First-principles data

CrRu2Ir5 in Fmm2, #42; r2SCAN meta-GGA; resistivity–mean free path product along the worst axis 8.37 ×10⁻¹⁶ Ω m²
CsTl2MoBr6 in P2_1/c, #14; r2SCAN+U+rVV10; V/N 34.8 Å³/atom
AlAsS3 in C2/m, #12; r2SCAN+rVV10 (remark: elastically unstable); elastic stiffness constant C11 24.8 GPa; elastic stiffness constant C12 12.0 GPa; elastic stiffness constant C13 12.7 GPa; elastic stiffness constant C22 137 GPa; elastic stiffness constant C23 12.9 GPa; elastic stiffness constant C33 39.7 GPa
Ni3Fe(PO4)4 in Pm, #6; r2SCAN+U; 2p-projected electron count per O site in the occupied bands 5.0; O 2p-band center vs. E_F (occupied states) -3.26 eV
Pt3Bi4 in C2/m, #12; r2SCAN meta-GGA; calculated E_gap with SO coupling 0.00 eV
NbIr6Zn5 in Cmmm; r2SCAN meta-GGA; density of states at the Fermi level with spin-orbit coupling 0.32 per eV per atom; cohesion energy calculated with SO coupling 4.67 eV atom⁻¹
Rb2TcI6 in Fm-3m, #225; r2SCAN+rVV10; T_MFA 32 K; θ_CW -95 K; width of the magnon spectrum 11 meV; fastest spin-wave speed 9.3 km s⁻¹
Sr2UNpS6 in P2_1/c, #14; r2SCAN+rVV10; m_h at 15° to the (001) plane normal 13 m_e; m_h* (∥ b) 18 m_e; valence-band hole effective mass at an angle of 15° to a 49 m_e